DFT results

| Formula | Space group | System | Functional | Remark | Mean atomic volume [Å^3/atom] |
|---|---|---|---|---|---|
| Li₂BiSbSe₄ | P2/m | - | r2SCAN+D3(BJ) | - | 23.1 |
| KLiHgTe₂ | I4̄m2 | - | HSE06 | - | 31.5 |
| Ga₃Al₂N₃P₂ | R3m | - | r2SCAN+SOC | - | 14.4 |
| YSc5WO12 | P1 | +1% biaxial strain in the (001) plane | PET-OMAD-S (machine-learned potential) | - | 11.7 |
| Y₂IrGa₃ | Cm | - | r2SCAN | - | 19.7 |
| SrHgAsH | P3m1 | - | r2SCAN | - | 21.4 |
| Mn₂B₂Si | Cmmm | -2.4% equibiaxial strain in (001) | PET-OMat-S (machine-learned potential) | doubtful: it relaxed to a cell whose proportions differ from the given one's by over 8% | 8.7 |
| InGaAlAs₃ | C222₁ | - | MACE-MPA-0 (machine-learned potential) | - | 25.4 |